Calculated properties

r2SCAN predicts that triclinic ordered TiGe0.125Si0.875 (space group P-1, #2) has a ⟨V_Bader⟩(Ti) of 10.7 Å^3, a ⟨V_Bader⟩(Ge) of 19.8 Å^3 and a ⟨V_Bader⟩(Si) of 19.0 Å^3.
r2SCAN+U predicts that Er2Mn2O7 pyrochlore has a spin splitting between the valence band edges of 0.01 eV and a spin splitting between the conduction band edges of 1.26 eV.
r2SCAN+U gives rhombohedral cobalt metastannate (space group R-3, #148) a valence-band separation Ev1 − Ev2 within the VBM spin channel of 0.00 eV.
r2SCAN+rVV10 gives trigonal F2O6P2Pt (space group P-3, #147) a bulk-to-shear modulus ratio of 1.22, a longitudinal acoustic velocity of 3.93 km/s, a sound velocity vT (shear mode) of 2.46 km/s, a Debye-averaged speed of sound of 2.71 km/s, a Debye temperature (ΘD) of 349 K and an amorphous limit of the lattice thermal conductivity of 0.92 W/mK.
r2SCAN gives monoclinic Co2CuY2 (space group C2/c, #15) a ⟨V_Bader⟩(Y) of 16.1 Å^3, a ⟨V_Bader⟩(Co) of 19.3 Å^3 and a ⟨V_Bader⟩(Cu) of 19.2 Å^3.
r2SCAN+U gives monoclinic As2CuO7Sr (space group P2_1/c, #14) a heat of formation of -1.82 eV/atom.
r2SCAN+rVV10 gives tetragonal BrInO3Sr2 (space group P4/nmm, #129) an In 5s orbital occupancy per atom of 0.6, a barycentre of the filled part of the In 5s band referenced to the valence band edge Ev of -5.20 eV, an In 5p orbital occupancy per atom of 0.8, a barycentre of the filled part of the In 5p band referenced to the valence band edge Ev of -3.06 eV, an O 2p orbital occupancy per atom of 5.2 and a barycentre of the filled part of the O 2p band referenced to the valence band edge Ev of -1.74 eV.
r2SCAN gives triclinic Ni2RuSe4 (space group P-1, #2) an unsigned quadrupole coupling constant (QCC) of Ru of 66.1 MHz and a highest pure quadrupole resonance frequency of ruthenium of 17.7 MHz.